| Crystal | Symmetry | Case | Method | Computed band gap [eV] | measured |
|---|---|---|---|---|---|
| TiNb2Al9 | #69 | at a pressure of 10 GPa | HSE | 0.00 | - |
| Ti3O | #65 | - | HSEsol | 0.00 | - |
| SrMgSi3 | #119 | - | rSCAN | 0.00 | - |
| NiSn | #194 | fixed PtSn cell | HISS | 0.00 | - |
| RbMg4P2As | #123 | +3.6% axial strain along [100] at fixed cross-section | HSE | 1.81 | - |
| LaYCu2O2Te2 | #99 | - | DD-PBE0 | 1.94 | - |
| ordered BeSn0.5Si0.5As2 | #82 | biaxial ε_∥ = +0.8%, (110) plane | evGW0@r2SCAN | 1.34 | - |
| wurtzite cadmium selenide | - | biaxial ε_∥ = +1%, (10-10) plane | B1WC | 1.38 | unstrained CdSe (P63mc): band gap = 1.7 eV (300 K) |